Simulation summary

Within harmonic transition-state theory on RPBE//rev-vdW-DF2, the reaction Ir(hfac)(CO)* → Ir(hfac)* + CO* on Ir(100) (hfac: hexafluoroacetylacetonate) (remark: the barrier may be far too high, as the path may not begin at the reactant's lowest pose) is found to have a 300 °C reverse rate constant per site at unit coverages, log10(k/s⁻¹) of 10.1.
the reaction HCOOH* → HCO* + OH* on Mo(321) precovered with 3.0 (CH3)3CN per nm² (1.67 nm² cell) was studied in harmonic transition-state theory on rev-vdW-DF2 (remark: this method missed its lab check on clean surfaces' barriers; the layer has a lower arrangement that the search missed; counts from the reactant's rearranged layer; the top may be too high, as its layer is in a higher form than the reactant's; the search may have missed a lower arrangement of the layer), where its 300 °C reverse rate constant per site at unit coverages, log10(k/s⁻¹) equals -7.1.
Within harmonic transition-state theory on optB88-vdW//rev-vdW-DF2, the reaction Ir(CH2CHCH2)(CH2CCH2)* → Ir(CH2CHCH2)* + CH2CCH2* on Si-terminated IrSi(011) (axes b < a < c) precovered with 15.3 Si per nm² (1.57 nm² cell) (remark: the same calculation in rev-vdW-DF2 missed its lab check on clean surfaces' barriers; the surface itself rearranges; an adsorbed state may be short-lived; the saddle has no imaginary mode on a rigid slab; the layer is metastable; the saddle is mainly another motion than the bond's breaking) is found to have a 300 °C reverse rate constant per site at unit coverages, log10(k/s⁻¹) of -9.2.
the bond-breaking step HCHO* → HCO* + hydrogen adatom on ruthenium (0001) with a preadsorbed CH₂CHCH₂ density of 2.9 nm⁻² (supercell area of 1.02 nm²) was studied in harmonic transition-state theory on r²SCAN+rVV10//rev-vdW-DF2 (remark: the same calculation in rev-vdW-DF2 missed its lab check on clean surfaces' barriers; an adsorbed state may be short-lived), where its 300 °C reverse rate constant per site at unit coverages, log10(k/s⁻¹) equals 7.9.
the reaction Al(N(CH₃)₂)(EtCp)* → Al(N(CH₃)₂)* + (EtCp)* on Al/Ru-terminated RuAl(110) was studied in harmonic transition-state theory on rev-vdW-DF2 (remark: this method missed its lab check on barriers; the barrier may be far too high, as the top wasn't joined to the reactant; no saddle, as the path falls straight to the products), where its 300 °C reverse rate constant per site at unit coverages, log10(k/s⁻¹) equals 8.2.
RhCl(CO)_ads → RhCl_ads + CO_ads on the Rh(211) slab (areal density of preadsorbed CO = 5.6 nm⁻²) (supercell area of 1.07 nm²) was studied in harmonic transition-state theory on r²SCAN+rVV10//rev-vdW-DF2 (remark: the same calculation in rev-vdW-DF2 missed its lab check on clean surfaces' barriers; the saddle has no imaginary mode on a rigid slab; the saddle is mainly another motion than the bond's breaking; the slab's lower magnetic state isn't used), where its 300 °C reverse rate constant per site at unit coverages, log10(k/s⁻¹) equals 11.1.
Within harmonic transition-state theory on RPBE//rev-vdW-DF2, the reaction C2H6* → 2 CH3* on Al/Cu-terminated η2-CuAl(001) (axes b < c < a) is found to have a 300 °C reverse rate constant per site at unit coverages, log10(k/s⁻¹) of -9.6 and a log10 of the reactive sticking coefficient at 300 °C of -20.8.
H transfer to the surface (Si₃H₈* → SiH₃SiHSiH₃* + H*) on the Si-terminated Mo₃Si(110) slab with a preadsorbed Br layer of 7.4 atoms nm⁻² (supercell area of 1.35 nm²) was studied in harmonic transition-state theory on r²SCAN+rVV10//rev-vdW-DF2 (remark: the same calculation in rev-vdW-DF2 missed its lab check on clean surfaces' barriers; the layer rearranges into a higher form than its reference, and a lower one may exist; the saddle has no imaginary mode on a rigid slab), where its 300 °C reverse rate constant per site at unit coverages, log10(k/s⁻¹) equals 8.3.
Within harmonic transition-state theory on RPBE//rev-vdW-DF2, the reaction SiH3Cl* → SiH3* + Cl* on Ni/Si-terminated NiSi(111) precovered with 1.9 (Cp) per nm² (1.54 nm² cell) is found to have a 300 °C reverse rate constant per site at unit coverages, log10(k/s⁻¹) of -3.1 and a common logarithm of the reaction probability per surface collision from the gas phase at 300 °C, layer blocking not included of -8.2.
the reaction SiH3Cl* → SiH2Cl* + H* on Si-terminated MnP-type RhSi(011) (axes b < a < c) precovered with 4.4 CH2CHCH2 per nm² (supercell area of 1.58 nm²) was studied in harmonic transition-state theory on rev-vdW-DF2 (remark: this method missed its lab check on clean surfaces' barriers; the layer rearranges into a higher form than its reference, and a lower one may exist; DFT didn't follow the whole path), where its 300 °C reverse rate constant per site at unit coverages, log10(k/s⁻¹) equals 0.1 and its common logarithm of the reaction probability per surface collision from the gas phase at 300 °C, layer blocking not included equals -7.9.
Within harmonic transition-state theory on rev-vdW-DF2, the reaction H2* → 2 H* on Si-terminated PtSi(011) (axes b < a < c) precovered with 15.8 Si per nm² (1.58 nm² cell) (remark: this method missed its lab check on clean surfaces' barriers; the surface itself rearranges; the layer rearranges into a lower form than its reference; an adsorbed state may be short-lived; the search may have missed a lower arrangement of the layer) is found to have a 300 °C reverse rate constant per site at unit coverages, log10(k/s⁻¹) of -2.8.
the reaction TiCp2* → Ti(Cp)* + (Cp)* on Si-terminated TiSi(210) (axes b < c < a) was studied in harmonic transition-state theory on r²SCAN+rVV10//rev-vdW-DF2 (remark: the same calculation in rev-vdW-DF2 missed its lab check on barriers; DFT didn't follow the whole path), where its 300 °C reverse rate constant per site at unit coverages, log10(k/s⁻¹) equals 3.7.
Within harmonic transition-state theory on r²SCAN+rVV10//rev-vdW-DF2, SiH₂Cl₂* → SiH₂Cl* + Cl* on Co/Si-terminated CoSi(100) with 1.3 iPr-amd per nm² (1.56 nm² cell, iPr-amd: N,N'-diisopropylacetamidinate) (remark: the same calculation in rev-vdW-DF2 missed its lab check on clean surfaces' barriers; the barrier may be too high, as the path starts above the reactants' lowest state; the slab's lower magnetic state isn't used) is found to have a 300 °C reverse rate constant per site at unit coverages, log10(k/s⁻¹) of 3.7 and a common logarithm of the reaction probability per surface collision from the gas phase at 300 °C, layer blocking not included of 0.0.
the surface reaction Mo(C₆H₆)₂(NH₃)(ads) → Mo(C₆H₆)₂(ads) + NH₃(ads) on Mo/N-terminated β-Mo₂N(001) was studied in harmonic transition-state theory on optB88-vdW//rev-vdW-DF2 (remark: the same calculation in rev-vdW-DF2 missed its lab check on barriers; an adsorbed state has a lower form, perhaps behind a barrier; the program warned about an electronic state; a lower minimum than the products' lies just after the saddle; no saddle, as the path falls straight to the products), where its 300 °C reverse rate constant per site at unit coverages, log10(k/s⁻¹) equals 13.1.
Within harmonic transition-state theory on r²SCAN+rVV10//rev-vdW-DF2, the splitting of surface-bound SiH₃SiH₂ into surface-bound SiH₃ and SiH₂ on the Si-terminated (210) face of HfSi (b shortest, a longest) (remark: the same calculation in rev-vdW-DF2 missed its lab check on barriers) is found to have a 300 °C reverse rate constant per site at unit coverages, log10(k/s⁻¹) of 7.1.
acac* + N2H4* → Hacac* + NH2NH* on Pt(111) (Hacac: acetylacetone (enol), acac: acetylacetonate) was studied in harmonic transition-state theory on RPBE//rev-vdW-DF2, where its 300 °C reverse rate constant per site at unit coverages, log10(k/s⁻¹) equals 11.1.
Within harmonic transition-state theory on r²SCAN+rVV10//rev-vdW-DF2, dissociation of adsorbed Al(CH₃CH(CH₂)CH₃)I2 into adsorbed AlI₂ and adsorbed CH₃CH(CH₂)CH₃ on Al-terminated D023-ZrAl₃(110) (remark: the same calculation in rev-vdW-DF2 missed its lab check on barriers; no saddle, as the path falls straight to the products; a reactant or product has no intact minimum) is found to have a 300 °C reverse rate constant per site at unit coverages, log10(k/s⁻¹) of 11.4.
Within harmonic transition-state theory on RPBE//rev-vdW-DF2, the SiH₂CH₃–H bond-breaking step SiH₃CH₃* → SiH₂CH₃* + H* on Si-terminated CoSi₂(111) with 0.7 iPr-dad nm⁻² preadsorbed (1.49 nm² cell, iPr-dad: 1,4-diisopropyl-1,4-diazabutadiene) (remark: DFT didn't follow the whole path; an earlier saddle may be higher) is found to have a 300 °C reverse rate constant per site at unit coverages, log10(k/s⁻¹) of 4.7.
Within harmonic transition-state theory on optB88-vdW//rev-vdW-DF2, the reaction Si₂H₆* → SiH₃SiH₂* + H* on Ni-terminated δ-Ni₂Si(100) (axes b < a < c) precovered with 2.9 PF₃ per nm² (supercell area of 1.05 nm²) (remark: the same calculation in rev-vdW-DF2 missed its lab check on clean surfaces' barriers; the layer rearranges into a higher form than its reference, and a lower one may exist) is found to have a 300 °C reverse rate constant per site at unit coverages, log10(k/s⁻¹) of 11.5 and a common logarithm of the reaction probability per surface collision from the gas phase at 300 °C, layer blocking not included of 0.0.
Within harmonic transition-state theory on r²SCAN+rVV10//rev-vdW-DF2, the reaction CH4* → CH3* + H* on Si-terminated tetragonal MoSi2(112) precovered with 6.5 CH3 per nm² (supercell area of 1.24 nm²) (remark: the same calculation in rev-vdW-DF2 missed its lab check on clean surfaces' barriers; the surface itself rearranges; the layer rearranges into a higher form than its reference, and a lower one may exist; an adsorbed state may be short-lived; the layer has a lower arrangement that the search missed; may include a further rebuilding of the surface) is found to have a 300 °C reverse rate constant per site at unit coverages, log10(k/s⁻¹) of 1.1.